DFT results

compound; case; functional; remark; log10 of the uptake rate on Mo(110) over that on SiOCH (250 °C); log10 of the uptake rate on Mo(110) over that on SiOCH (400 °C); log10 of the uptake rate on Mo(110) over that on SiOCH (550 °C)
bare Mo(110) surface versus a methylated amorphous SiO2 surface used to model SiOCH, with 2.8 Si-CH3 and 1.4 OH per nm²; initial uptake of MoCl5 with no inhibitor, 10 Pa precursor partial pressure; transition-state theory on r2SCAN+rVV10 (no better than guessing on published processes); "this method missed its lab check on sticking probabilities; first steps on ideal surfaces, not a film's selectivity; one patch of a glass that a learned potential made; the slab may have a lower form; this approach missed its lab check on selectivity; uptake on Mo(110) may be too high"; 3.3; 3.7; 3.9